Ag₂MnF₆ [P3̄, #147] | r2SCAN+U | electron effective mass 1.80 m_e
K₂[B(OH)₃](C₂O₄) [Pnma, #62] | r2SCAN+rVV10 | electron effective mass 3.30 m_e
KNaB₂Cl₈ [R3̄, #148] | r2SCAN+rVV10 | electron effective mass 1.40 m_e
Sr2GdCu2GaO7 [Ima2] | DFT-r2SCAN | electron effective mass 1.00 m_e
W₂MoTe₂Se₄ [P3m1, #156] | r2SCAN+rVV10 | electron effective mass 0.74 m_e
Rb₂Li₂CeO₄ [C2/m, #12] | DFT-r2SCAN | electron effective mass 29.00 m_e
BeO [Pm3̄n, #223] | DFT-r2SCAN | electron effective mass 0.55 m_e
SrB₂O₄ [Cc, #9] | DFT-r2SCAN | electron effective mass 0.56 m_e
CaMn₂Si₄O₁₂ [P1, #1] | r2SCAN+U | electron effective mass 15.00 m_e
Mo₃Te₄Se₂ [P3m1, #156] | r2SCAN+rVV10 | electron effective mass 0.68 m_e
AgCuSe [Cmcm] | DFT-r2SCAN | electron effective mass 0.32 m_e
Cs2GdTmS4 [P-3m1] | r2SCAN+rVV10 | electron effective mass 0.56 m_e
C4H6Cl2CuN2O2 [Pc] | r2SCAN+rVV10 | electron effective mass 42.00 m_e
Ag₂HgSnTeSe₃ [Cm, #8] | HSE06+SOC | electron effective mass 0.07 m_e
Ag4CuF6 [P4/mnc] | DFT-r2SCAN | electron effective mass 0.55 m_e
Sr2IrTaO6 [C2/m] | DFT-r2SCAN | electron effective mass 0.54 m_e
MgFe2O4 [Fd-3m] | r2SCAN+U | electron effective mass 2.50 m_e
FrY2CuS4 [Cmcm] | DFT-r2SCAN | electron effective mass 0.65 m_e
RbBiMgTe₃ [P2₁/m, #11] | r2SCAN+rVV10 | electron effective mass 0.29 m_e
C₈H₃F₂NO [P2₁2₁2₁, #19] | r2SCAN+rVV10 | electron effective mass 7.00 m_e
CaCuPuSe₃ [Cmcm, #63] | DFT-r2SCAN | electron effective mass 9.80 m_e
HgIn2NpBr6 [R3] | r2SCAN+rVV10 | electron effective mass 38.00 m_e
Cs₂RbGe₂Cl₇ [C2/m, #12] | r2SCAN+rVV10 | electron effective mass 0.47 m_e
HfS₂ [R3̄m, #166] | r2SCAN+rVV10 | electron effective mass 0.49 m_e
CsRb(N₃)₂ [I422, #97] | DFT-r2SCAN | electron effective mass 1.20 m_e
KAgSn2Br6 [P1] | r2SCAN+rVV10 | electron effective mass 0.77 m_e
PbOs₂O₂Cl₆ [Immm, #71] | r2SCAN+rVV10 | electron effective mass 0.35 m_e
BaSr₃Ti₄O₁₂ [P4/mmm, #123] | DFT-r2SCAN | electron effective mass 0.71 m_e
Hf₂ON₂ [C2/c, #15] | DFT-r2SCAN | electron effective mass 1.90 m_e
Cs₃Cr₂O₈H [C2/m, #12] | DFT-r2SCAN | electron effective mass 4.20 m_e
Cs₂GeO₂S [C2/m, #12] | r2SCAN+rVV10 | electron effective mass 0.43 m_e
BaP2S6 [C2/c] | r2SCAN+rVV10 | electron effective mass 1.30 m_e